{"formula": "Co", "sg": "Fm-3m", "case": "(110) surface, 7.3 Å film", "xc": "PBE", "remark": "doubtful", "mean distance to the closest neighbouring atom [Å]": 2.340, "slab thickness between the outermost nuclei [Å]": 5.873, "shortest interatomic distance [Å]": 2.320}
{"formula": "Pt2GeSi", "case": "(100) slab, approximately 7 Å in thickness, {110}-oriented in the parent tetragonal frame, tin in place of the outermost germanium", "xc": "PBEsol", "mean distance to the closest neighbouring atom [Å]": 2.466, "z_max − z_min of the atomic positions [Å]": 6.264, "separation between a replacement atom and the closest atom in the rest of the thin film [Å]": 2.567}
{"formula": "Ti2NCl(11-20) slab", "sg": "P-6m2, No. 187", "case": "film 4.5 angstroms in thickness", "xc": "PBE", "mean distance to the closest neighbouring atom [Å]": 2.129, "slab thickness between the outermost nuclei [Å]": 5.788, "shortest interatomic distance [Å]": 2.000}
{"formula": "W", "case": "(110) slab, about 13 Å thick, with cobalt in place of the outermost tungsten", "xc": "PBEsol", "mean distance to the closest neighbouring atom [Å]": 2.520, "z_max − z_min of the atomic positions [Å]": 10.36, "separation between a replacement atom and the closest atom in the rest of the thin film [Å]": 2.417}
{"formula": "Fe3Ge", "sg": "Pm-3m", "case": "(111) surface, 8.3 Å film", "xc": "PBEsol", "mean distance to the closest neighbouring atom [Å]": 2.487, "slab thickness between the outermost nuclei [Å]": 6.635, "shortest interatomic distance [Å]": 2.472}
{"formula": "LuCoMnSi2(100) slab", "sg": "I-4m2, No. 119", "case": "film 7.7 angstroms in thickness", "xc": "PBE", "mean distance to the closest neighbouring atom [Å]": 2.407, "slab thickness between the outermost nuclei [Å]": 6.132, "shortest interatomic distance [Å]": 2.240}
{"formula": "ZnO", "sg": "P42/mnm", "case": "(100) surface, 11.1 Å film", "xc": "PBEsol", "mean distance to the closest neighbouring atom [Å]": 1.905, "slab thickness between the outermost nuclei [Å]": 8.903, "shortest interatomic distance [Å]": 1.849}
{"formula": "TaW(100) slab", "sg": "C2/m, No. 12", "case": "film 6.4 angstroms in thickness", "xc": "PBEsol", "mean distance to the closest neighbouring atom [Å]": 2.659, "slab thickness between the outermost nuclei [Å]": 4.775, "shortest interatomic distance [Å]": 2.578}